Simulation summary

Calculations on a 2D form of Sc2Te3 (+2% uniaxial strain along a shortest lattice vector) with DFT (PBEsol) yield a hole mass (harmonic mean over directions) of 0.153 m_e, an energy relative to the unstrained cell of 1.953 meV/atom and a uniaxial stress, positive in tension of 1.249 N/m.
With MACE-MPA-0 (machine-learned potential), we obtain for Li4ZnGeO4 (C2/m) a shear modulus (Hill average) of 37.72 GPa, a Young's modulus (Hill average) of 95.70 GPa, a Poisson's ratio (Hill average) of 0.269, a longitudinal speed of sound in a polycrystal of 5.808 km/s, a transverse speed of sound in a polycrystal of 3.266 km/s and an elastic Debye temperature of 489.6 K.
With MACE-MPA-0 (machine-learned potential), we obtain for In2AlAs3 (P3m1) (-3.6% uniaxial strain along [11-20]) an energy relative to the unstrained cell of 7.494 meV/atom and a uniaxial stress, positive in tension of -2.474 GPa.
With PBE+D3(BJ), we obtain for Zr2Pt2SSe7 (P3m1) (on the lattice of Ti2Pt2SSe7) a density of states within about 0.4 eV of the Fermi level of 0.212 states/eV per atom.
Calculations on TaVN2 (P-6m2) (at 6 GPa) with DFT (PBEsol) yield a volume of 9.4 Å³ per atom.
Calculations on La2ScAlO6 (P4/mmm) with DFT (PBE) yield a formation energy of -3.31 eV per atom.
With hybrid DFT (HSE06), we obtain for a 2D form of VPBr (+2% biaxial strain in its plane) (remark: doubtful: a missing or small moment may come from starting with too little spin, or none) a largest spin moment on one atom of 0.000 μB.
With CHGNet 0.3.0+D3(BJ) (machine-learned potential), we obtain for GeC3O8 (C2) (+1% uniaxial strain along [100]) an energy relative to the unstrained cell of 0.208 meV/atom and a uniaxial stress, positive in tension of 0.819 GPa.
With DFT (PBEsol), we obtain for HfWTi2O8 (P-4m2) (+1% biaxial strain in the (110) plane) (remark: doubtful) a density of states within about 0.4 eV of the Fermi level of 0.449 states/eV per atom and a spin polarisation near the Fermi level of 38.83 %.
With DFT (PBE), we obtain for Fe6PdSn4 (R-3m) a magnetic moment of 1.09 μB per atom.
Calculations on InGa5Te6 (Cm) with r²SCAN+D3(BJ) yield a mean distance from the Te site to its 3 nearest neighbours of 2.696 Å.
Calculations on rutile IrO2 with optB88-vdW yield a density of states within about 0.2 eV of the Fermi level of 0.500 states/eV per atom, a shear modulus (Hill average) of 84.83 GPa, a Young's modulus (Hill average) of 230.8 GPa, an elastic constant C11 of 299.1 GPa, an elastic constant C12 of 271.6 GPa and an elastic constant C13 of 195.9 GPa.